Simulation summary

Formula, Case, Functional, Remark, "C 1s binding energy (referenced to the vacuum level of the adsorbate-free surface, calibrated to one measured line) [eV]"
fluorinated (001) surface of monoclinic HfO2 with a bridging F coverage of 7.6 nm⁻², "C atom (in C4F5; bonded to 2 C and F) of reacted hexafluorobutadiene (split into C4F5 (on Hf and O) and F (on Hf)), coverage 0.95 × 10¹⁴ cm⁻²", PBEsol ΔSCF on r2SCAN+rVV10 geometries, "its lab check passed, but had no case like this; one of several forms of this termination; the surface is metastable, as it has a lower form; other products may be lower", 293.19
anatase TiO2(001) hydroxylated to 4.7 terminal OH groups/nm², "C atom (bonded to H and 2 C; one of 4 alike) of intact adsorbed benzotriazole, coverage 0.78 × 10¹⁴ cm⁻²", PBEsol ΔSCF on r2SCAN+rVV10 geometries, "its lab check passed, but had no case like this; the real surface's full reconstruction is left out", 290.55